compound; space group; system; functional; result
Bi₂O₂₄P₆V₃; P1, No. 1; -; r2SCAN+U; "per-atom electron population of the occupied P(3p) states 1.0; band center ε_3p − E_VBM of occupied P states -6.19 eV; per-atom electron population of the occupied O(2p) states 5.0; band center ε_2p − E_VBM of occupied O states -4.03 eV"
B1 InP; -; -; r2SCAN meta-GGA; "reflectance at a wavelength of 450 nm 59 %; reflectance at a wavelength of 550 nm 51 %; reflectance at a wavelength of 633 nm 42 %; reflectance at a wavelength of 650 nm 40 %"
Ru₅Sc₃Si₂; P4/mbm, No. 127; 99Ru Mössbauer parameters; r2SCAN meta-GGA; average isomer shift relative to Ru metal -0.29 mm/s
Ag3Pd3IrO8; C2/m; 193Ir Mössbauer spectrum; r2SCAN meta-GGA; Ir isomer shift δ (vs. Ir metal) -0.31 mm/s
LaRh₂SiZn; P4/nmm, No. 129; -; r2SCAN meta-GGA; "mean atoms-in-molecules (AIM) charge on La 1.58 e; mean atoms-in-molecules (AIM) charge on Rh -1.08 e; mean atoms-in-molecules (AIM) charge on Zn 0.10 e; mean atoms-in-molecules (AIM) charge on Si 0.48 e"
F₈KPaTl₂; I-4m2, No. 119; -; r2SCAN meta-GGA; "hull distance 6 meV per atom; atomization energy per atom 4.79 eV atom⁻¹; D_calc 6.15 g cm⁻³; formation enthalpy with spin-orbit coupling -3.227 eV atom⁻¹"
F₂O₂PRb; Pnma, No. 62; -; r2SCAN meta-GGA; "hull distance 0.0 meV per atom; atomization energy per atom 4.64 eV atom⁻¹; D_calc 3.08 g cm⁻³"
Co₂O₇PV; Cm, No. 8; -; r2SCAN+U; "modulus of rigidity (G) 45.4 GPa; E 122 GPa; Poisson ratio 0.34; D_calc 4.14 g cm⁻³; bulk modulus under hydrostatic loading 125 GPa; universal anisotropy 0.49"
O₁₂S₃TiZn; R3c, No. 161; -; r2SCAN shifted to the HSE06 gap; "n(0) 1.74; ε∞ 3.01; real refractive index (589 nm) 1.78; birefringence in the long-wavelength limit 0.008; 589 nm birefringence 0.011; νd 21"
CeCl₅K; C2/c, No. 15; -; r2SCAN+rVV10; "zz component of the K electric-field-gradient tensor in its principal axis system -0.99 ×10²¹ V/m²; K quadrupolar asymmetry parameter ηQ 0.62; absolute value of eQV_zz/h at the potassium nucleus 1.45 MHz; highest nuclear quadrupole resonance frequency of potassium 0.770 MHz; zz component of the Ce electric-field-gradient tensor in its principal axis system 17.5 ×10²¹ V/m²; Ce quadrupolar asymmetry parameter ηQ 0.33"
Gd₃Ge₂Mg₃Pt; P-62m, No. 189; -; r2SCAN meta-GGA; "mean atoms-in-molecules (AIM) basin volume for Gd 19.7 Å^3; mean atoms-in-molecules (AIM) basin volume for Mg 7.1 Å^3; mean atoms-in-molecules (AIM) basin volume for Pt 46.1 Å^3; mean atoms-in-molecules (AIM) basin volume for Ge 36.0 Å^3"
Au₅BiGa; P4/mmm, No. 123; -; r2SCAN meta-GGA; "unscreened Drude plasma frequency ħω_p 6.17 eV; lowest principal unscreened plasma frequency 5.54 eV; plasmonic figure of merit −ε′/ε″ at 633 nm 0.95; solar-weighted absorptance of an optically thick sample 26 %; T_lum (film thickness 10 nm) 25 %; width of the photon-energy range with hyperbolic dispersion 0.00 eV"
Al2Se2S; C2/m; -; r2SCAN+rVV10; "mean atoms-in-molecules (AIM) charge on Al 2.28 e; mean atoms-in-molecules (AIM) charge on Se -1.47 e; mean atoms-in-molecules (AIM) charge on S -1.61 e"
Al₂Ca₄Sn₅; P2/m, No. 10; -; r2SCAN meta-GGA; "per-atom electron population of the occupied Al(3p) states 2.6; EF-referenced center of mass of the occupied Al 3p partial DOS -2.66 eV; per-atom electron population of the occupied Sn(5s) states 1.5; EF-referenced center of mass of the occupied Sn 5s partial DOS -7.25 eV; per-atom electron population of the occupied Sn(5p) states 3.2; EF-referenced center of mass of the occupied Sn 5p partial DOS -2.32 eV"
Li₂MgO₄Rh; P2/m, No. 10; -; r2SCAN meta-GGA; "width of the photon-energy range with hyperbolic dispersion 0.24 eV; average imaginary part of the interband relative permittivity (800–2500 nm) 1.4"
Co₃NbTi₂; Imma, No. 74; -; r2SCAN meta-GGA; calculated E_gap 0.00 eV
CuScSe₂; C2/m, No. 12; -; r2SCAN meta-GGA; V/N 21.0 Å3/atom
C22H18Cr2HgO10; P-1; -; r2SCAN+rVV10; "NN H–C separation 1.08 Å; NN C–O separation 1.16 Å; closest C–C contact distance 1.41 Å; NN Cr–C separation 1.82 Å; NN Cr–Hg separation 2.72 Å"
V6FeIr; Pm-3; -; r2SCAN meta-GGA; "closest V–V contact distance 2.32 Å; NN V–Fe separation 2.62 Å; NN V–Ir separation 2.64 Å"
C₄Ca₃CdO₁₂; R32, No. 155; -; r2SCAN meta-GGA; "in-plane (ab) hole effective mass 11 m0; mh* (∥ c) 27 m0"
Cu₅In₇Y; Imm2, No. 44; -; r2SCAN meta-GGA; "mean atoms-in-molecules (AIM) charge on Y 1.54 e; mean atoms-in-molecules (AIM) charge on Cu -0.25 e; mean atoms-in-molecules (AIM) charge on In -0.04 e"
Bi₄CdS₇; Cm, No. 8; -; r2SCAN+rVV10; band center ε_3p − E_VBM of occupied S states -2.34 eV
CsMnF₄·2H₂O; C2/c, No. 15; -; r2SCAN+U shifted to the HSE06 gap; "absorption threshold for vertical transitions at α = 1 μm⁻¹ 4.17 eV; calculated optical absorption onset relative to Eg 0.06 eV; absorption threshold for vertical transitions at α = 10 μm⁻¹ 6.77 eV; direct absorption coefficient at 589 nm 0.00 per μm; η_max of an ideal 0.5 μm thick solar cell (direct transitions only) 0.0 %"
F₂GeMn₂Te₂; P-4m2, No. 115; -; HSE06 hybrid DFT; calculated E_gap 0.42 eV